DFT results

Ti-doped In<sub>2</sub>O<sub>3</sub> (Ia-3, 6.25% of In sites substituted, 1.9×10²¹ cm⁻³), periodically repeated neutral dopants, site with 6 O neighbors and point symmetry 2, r2SCAN lattice constants of the pristine host, no SOC
functional: r²SCAN
remark: not checked against measurements
computed band gap of the undoped host: 1.647 eV

Si3Ge (P-4m2) with Al on 0.694% of the Si sites (2.5×10²⁰ cm⁻³), ordered alloy, periodic array of neutral dopants, site beside 2 Si and 2 Ge, at the undoped r2SCAN lattice, site symmetry mm2, no spin-orbit coupling
functional: TASK on r²SCAN geometries
remark: not checked against measurements
computed band gap of the undoped host: 0.756 eV

As-doped 4H-SiC (P6₃mc, 1.3×10²¹ cm⁻³, 2.78% of Si sites substituted), periodically repeated neutral dopants, k site coordinated by 4 C, r2SCAN lattice constants of the pristine host, site symmetry 3m, no SOC
functional: HSE06 on r²SCAN geometries
remark: not checked against measurements
computed band gap of the undoped host: 3.137 eV

β-Ga2O3 (C2/m) with Al on 4.17% of the Ga sites (1.6×10²¹ cm⁻³), periodic array of neutral dopants, site beside 6 O, at the undoped r2SCAN lattice, site symmetry m, no spin-orbit coupling
functional: HSE06 on r²SCAN geometries
remark: not checked against measurements
computed band gap of the undoped host: 4.149 eV

InGaZnO<sub>4</sub>:Sb (R3m, 25% substitution on the Zn site, [Sb] = 3.1×10²¹ cm⁻³), Ga/Zn layer-ordered crystal, periodic neutral dopants on C<sub>s</sub> sites, pristine r2SCAN cell, no SOC
functional: HSE06 on r²SCAN geometries
remark: not checked against measurements
computed band gap of the undoped host: 2.996 eV

InGaZnO4 (R3m) with Sb on 25% of the Ga sites (3.1×10²¹ cm⁻³), crystal with Ga and Zn in separate layers, periodic array of neutral dopants, at the undoped r2SCAN lattice, no spin-orbit coupling
functional: r²SCAN
remark: not checked against measurements
computed band gap of the undoped host: 1.748 eV
computed gap between the doped cell's filled and empty bands (at the sampled k-points): 1.151 eV

β-Ga<sub>2</sub>O<sub>3</sub> (C2/m) with substitutional I_O at a concentration of 1.6×10²¹ cm⁻³ (2.78% of O sites), periodic array of neutral dopants, site beside 3 Ga (1 of them tetrahedral), at the undoped r2SCAN lattice, no spin-orbit coupling
functional: TASK on r²SCAN geometries
remark: not checked against measurements
computed band gap of the undoped host: 4.058 eV

Sc-doped In<sub>2</sub>O<sub>3</sub> (Ia-3, 6.25% of In sites substituted, 1.9×10²¹ cm⁻³), periodically repeated neutral dopants, site with 6 O neighbors and point symmetry 2, r2SCAN lattice constants of the pristine host, no SOC
functional: HSE06 on r²SCAN geometries
remark: not checked against measurements
computed band gap of the undoped host: 2.587 eV

P-doped 4H-SiC (P6₃mc, 3.0×10²¹ cm⁻³, 6.25% of Si sites substituted), periodically repeated neutral dopants, k site coordinated by 4 C, r2SCAN lattice constants of the pristine host, site symmetry 3m, no SOC
functional: LAK on r²SCAN geometries
remark: not checked against measurements
computed band gap of the undoped host: 3.008 eV

InGaZnO<sub>4</sub>:Sb (R3m, 11.1% substitution on the Ga site, [Sb] = 1.4×10²¹ cm⁻³), non-SOC calculation, crystal with distinct Ga and Zn layers, ordered array of charge-neutral dopants, undoped lattice constants from r2SCAN
functional: HSE06 on r²SCAN geometries
remark: not checked against measurements
computed band gap of the undoped host: 2.995 eV
computed gap between the doped cell's filled and empty bands (at the sampled k-points): 1.478 eV

InAs (space group F-43m) doped with 6.6×10²⁰ cm⁻³ Cd occupying 3.7% of the In sublattice, non-SOC calculation, ordered array of charge-neutral dopants, undoped r2SCAN+rVV10 cell parameters
functional: TASK on r²SCAN geometries
remark: not checked against measurements
computed band gap of the undoped host: 0.654 eV

3C-SiC (F-43m) with Ga on 0.926% of the C sites (4.5×10²⁰ cm⁻³), periodic array of neutral dopants, at the undoped r2SCAN lattice, no spin-orbit coupling
functional: TASK on r²SCAN geometries
remark: not checked against measurements
computed band gap of the undoped host: 1.990 eV

heavily tellurium-doped 3C-SiC (F-43m, doping concentration 3.0×10²¹ cm⁻³, 6.25% Si-site substitution), periodically doped with neutral impurities, r2SCAN cell parameters from before doping, excluding SOC
functional: r²SCAN
remark: not checked against measurements
computed band gap of the undoped host: 1.720 eV

Ge-doped 4H-SiC (P6₃mc, 3.0×10²¹ cm⁻³, 6.25% of Si sites substituted), dopants: neutral and periodic, site: hexagonal, neighbors: 4 C, lattice: undoped r2SCAN, site symmetry: 3m, SOC: off
functional: r²SCAN
remark: not checked against measurements
computed band gap of the undoped host: 2.605 eV

GaN (P63mc) with Se on 2.78% of the N sites (1.2×10²¹ cm⁻³), periodic array of neutral dopants, at the undoped r2SCAN lattice, no spin-orbit coupling
functional: TASK on r²SCAN geometries
remark: not checked against measurements
computed band gap of the undoped host: 2.987 eV

B-doped Ge (Fd-3m, 3.4×10²⁰ cm⁻³, 0.781 at.% substitutional B), neutral dopants arranged periodically, fixed undoped r2SCAN cell, without spin-orbit interaction, E<sub>c</sub> evaluated at L
functional: r²SCAN
remark: not checked against measurements; the band edge that is followed isn't the host's outermost in this method
computed band gap of the undoped host: 0.448 eV